Simulation summary

Within HISS, an In vacancy near the interface of Al2O3 on cation-terminated In0.5Ga0.5As(001) (9.3 Å into the In0.5Ga0.5As from interface 2, the lower cation-terminated (001) face of In0.5Ga0.5As against Al2O3, at a site bonded to 4 As) (remark: one site in one model; one charge is only metastable; the defect moves or rebonds away from this site; not converged with the cell's size; the same calculation in HSE06 missed its lab check) is found to have an E_t − E_v (+1/0), In0.5Ga0.5As of 0.93 eV.